Simulation summary

Formula, Space group, System, Theory, DOS within ~0.4 eV of EF [states/eV per atom]
trigonal Nb2 S5 Te3 W2, #156, "Te_S^{0} (site 5 of 5), calculated in a cell of 36 atoms", HISS, 0.345